Task: estimate the DFT-r2SCAN result for B5N2P2As (I-4m2).
Answer: electron effective mass 0.29 m0

Q: What does MACE-MPA-0 (machine-learned potential) give for CaSrSb2As2 (Pm)?
A: The Hill-averaged shear modulus G_H is 19.14 GPa, the E_VRH is 48.74 GPa, the Poisson's ratio (Hill) is 0.274, the longitudinal wave velocity of the polycrystalline aggregate is 3.436 km s⁻¹, the S-wave velocity of the polycrystalline material is 1.918 km s⁻¹ and the elastic Debye temperature θ_D is 210.1 K.

Task: estimate the SevenNet-l3i5 (machine-learned potential) result for YTiZr intermetallic (P3m1, trigonal).
Answer: bulk elastic modulus 71 GPa

Task: estimate the DFT-PBEsol result for InGa3AsSb3 (Cm, monoclinic) (under 3 GPa pressure).
Answer: volume per atom 21.7 Å^3/atom

Q: What does MACE-MPA-0 (machine-learned potential) give for Nb2PdNiZn2In2 (P-4m2, tetragonal) (remark: doubtful: it relaxed to a cell whose proportions differ from the given one's by over 8%)?
A: The Hill-averaged shear modulus G_H is 38.65 GPa, the E_VRH is 104.4 GPa, the c11 is 180.7 GPa, the c12 is 93.89 GPa, the c13 is 105.1 GPa and the c33 is 116.1 GPa.

Task: estimate the DFT (LDA) result for magnesium mercury sulfide (MgHg3S4) (P-43m, cubic) (remark: doubtful: the gap is so narrow that the bands may be inverted).
Answer: hole conductivity effective mass (directional harmonic mean) 0.124 m0

Q: What does DFT (LDA) give for barium strontium gold arsenide (BaSrAuAs) (F-43m, cubic)?
A: The electron effective mass is 0.10 m0.

Q: What does DFT-r2SCAN give for lithium tantalum nitride (LiTaN2) (I-42d, tetragonal)?
A: The electron effective mass is 0.50 m0.

Q: What does DFT-r2SCAN give for zinc mercury selenide (ZnHgSe2) (P3m1, trigonal)?
A: The lowest zone-center optical phonon frequency (negative if imaginary) is 16.34 cm⁻¹.

Task: estimate the DFT-r2SCAN result for V3W intermetallic (Fm-3m, cubic).
Answer: volume per atom 13.9 Å^3/atom

Task: estimate the DFT-PBEsol result for BaGeP2S8 (C2/m, monoclinic) (remark: without LO-TO splitting).
Answer: highest phonon wavenumber at q = 0 (without LO–TO splitting) 587 cm⁻¹

Q: What does r2SCAN+SOC give for GaAl3BSb5 (R3m, rhombohedral) (remark: doubtful: the gap is so narrow that the bands may be crossed or inverted)?
A: The theoretical minimum vertical band gap is 0.051 eV.

Task: estimate the PET-OMAD-S (machine-learned potential) result for Ba2TlSbO6 (I4/m) (at 4 GPa) (remark: without LO-TO splitting).
Answer: highest phonon wavenumber at q = 0 (without LO–TO splitting) 699 cm⁻¹

Q: What does HSE06+BSE give for potassium yttrium fluoride (KY2F7) (Cmmm, orthorhombic)?
A: The binding energy of the lowest zero-momentum exciton is 1.463 eV, the lowest bright exciton energy is 7.212 eV and the real part of the complex refractive index at 589 nm with excitonic effects is 1.537.

Q: What does SCAN+rVV10 give for rubidium vanadium manganese fluoride (Rb2VMnF6) (Fm-3m, cubic)?
A: The electron effective mass is 0.49 m0.

Task: estimate the DFT-PBEsol result for Pb3CdSTe3 (R3m, rhombohedral).
Answer: bulk elastic modulus 51 GPa